Simulation summary

We ran DD-PBE0 on HSE06 geometries on Ga on Si's site next to S on Si's site in diamond cubic Si (space group Fd-3m) (charge 0, spin 1/2, about C3v symmetry, nucleus: Si with 4 Si at 2.36 to 2.37 Å, 5.88 Å from the atom with the most spin, mean of 6 alike) (remark: probably depends on the cell's size) and found that its Voronoi atomic spin population ρ is 0.008 electrons.
When Cl on C's site next to vanadium (V, which isn't a vacancy) on Si's site in 4H-SiC (space group P63mc) (4H polytype, charge +3, spin 1/2, on the quasi-cubic site of C and the quasi-cubic site of Si, about Cs symmetry, nucleus: Si with 4 C at 1.85 to 1.94 Å and 1 V at 2.62 Å, 2.62 Å from the atom with the most spin, mean of 2 alike) is calculated with DD-PBE0 on HSE06 geometries, the Voronoi atomic spin population ρ is 0.014 electrons.
When substitutional Nb on the Zr site complexed with interstitial O in baddeleyite (ZrO2) (charge -2, spin 1/2, about C1 symmetry, nucleus: Nb with 8 O at 2.04 to 2.39 Å, part of the defect and with the most spin) is calculated with PBEsol on HSE06 geometries, the Voronoi atomic spin population ρ is 0.667 electrons.
When Cr on La's site in hexagonal La2O3 (space group P-3m1) (charge -1, spin 2, about C1 symmetry, nucleus: La with 7 O at 2.34 to 2.80 Å, 4.03 Å from the atom with the most spin) is calculated with DD-PBE0 on HSE06 geometries, the Voronoi atomic spin population ρ is 0.004 electrons.
When Zr on Hf's site next to interstitial O in monoclinic HfO2 (space group P21/c) (charge -1, spin 1/2, about C1 symmetry, nucleus: Hf with 8 O at 2.06 to 2.31 Å, 2.1 Å from the atom with the most spin) is calculated with PBEsol on HSE06 geometries (remark: this charge is never the stable one), the Voronoi atomic spin population ρ is -0.011 electrons.
When interstitial Ni in α-Al2O3 (space group R-3c) (charge +3, spin 1/2, about Ci symmetry, nucleus: Ni with 6 O at 1.85 to 1.98 Å and 2 Al at 2.27 to 2.28 Å, part of the defect and with the most spin) is calculated with DD-PBE0 on HSE06 geometries, the Voronoi atomic spin population ρ is 0.840 electrons.
When antisite P on the In sublattice complexed with antisite P on the In sublattice in InP (charge +1, spin 1/2, about C1 symmetry, nucleus: P with 3 In at 2.55 to 2.56 Å and 1 P at 2.63 Å, with the most spin) is calculated with PBEsol on HSE06 geometries (remark: this charge is never the stable one), the Voronoi atomic spin population ρ is 0.268 electrons.
We ran DD-PBE0 on HSE06 geometries on a P-site vacancy complexed with interstitial H in GaP (charge +1, spin 1/2, about Cs symmetry, nucleus: Ga with 1 H at 1.60 Å and 3 P at 2.35 to 2.36 Å, 3.91 Å from the atom with the most spin) (remark: this charge is never the stable one) and found that its Voronoi atomic spin population ρ is 0.035 electrons.
When Ir on Si's site in α-quartz SiO2 (space group P3221) (charge -1, spin 1, about C2 symmetry, nucleus: Ir with 4 O at 1.94 to 1.95 Å, part of the defect and with the most spin) is calculated with DD-PBE0 on HSE06 geometries, the Voronoi atomic spin population ρ is 1.500 electrons.
We ran HSE06 on substitutional La on the Hf site complexed with substitutional N on the O site in ordered Hf0.5Zr0.5O2 (space group Pc) (polar orthorhombic phase, Hf and Zr in alternate (001) planes, charge +1, spin 1/2, on the O site with 2 Hf and 2 Zr at a mean 2.19 Å, about C1 symmetry, nucleus: La with 7 O at 2.27 to 2.77 Å and 1 N at 2.64 Å, part of the defect, 2.64 Å from the atom with the most spin) (remark: this charge is never the stable one) and found that its Voronoi atomic spin population ρ is 0.003 electrons, its d-orbital spin population in the atom's PAW sphere is 0.001 electrons and its atomic f spin population ρf (PAW sphere) is 0.001 electrons.
When substitutional Na on the Ga site in GaAs (charge -1, spin 1/2, about C3v symmetry, nucleus: Ga with 4 As at 2.45 to 2.46 Å, 4.2 Å from the atom with the most spin, mean of 3 alike) is calculated with HSE06, the Voronoi atomic spin population ρ is -0.002 electrons, the s-orbital spin population in the atom's PAW sphere is -0.001 electrons, the p-projected spin magnetization within the atom's PAW sphere is -0.002 electrons and the d-orbital spin population in the atom's PAW sphere is 0.001 electrons.
When substitutional Hg on the Si site in β-Si3N4 (space group P6_3/m) (charge 0, spin 1, about Cs symmetry, nucleus: Si with 4 N at 1.71 to 1.73 Å, 1.73 Å from the atom with the most spin) is calculated with r2SCAN on HSE06 geometries, the Voronoi atomic spin population ρ is 0.004 electrons.
We ran r2SCAN on HSE06 geometries on substitutional Y on the Ge site in tetragonal GeO2 (charge 0, spin 1/2, about Cs symmetry, nucleus: Y with 8 O at 2.05 to 3.02 Å, part of the defect, 2.3 Å from the atom with the most spin) and found that its Voronoi atomic spin population ρ is -0.005 electrons.
We ran HSE06 on substitutional Cu on the Sn site in rutile SnO2 (charge 0, spin 3/2, about C2v symmetry, nucleus: Sn with 6 O at 2.05 to 2.09 Å, 3.15 Å from the atom with the most spin, mean of 2 alike) (remark: the ground state is unsure) and found that its Voronoi atomic spin population ρ is -0.002 electrons, its s-orbital spin population in the atom's PAW sphere is -0.004 electrons, its p-projected spin magnetization within the atom's PAW sphere is -0.001 electrons and its d-orbital spin population in the atom's PAW sphere is 0.001 electrons.
We ran DD-PBE0 on HSE06 geometries on substitutional Zn on the In site complexed with substitutional Zn on the In site in bixbyite In2O3 (charge -1, spin 1/2, on the In site with 6 O at a mean 2.18 Å and the In site with 6 O at a mean 2.19 Å, about C1 symmetry, nucleus: Zn with 6 O at 2.07 to 2.25 Å, part of the defect, 2.07 Å from the atom with the most spin) (remark: this charge is never the stable one) and found that its Voronoi atomic spin population ρ is 0.004 electrons.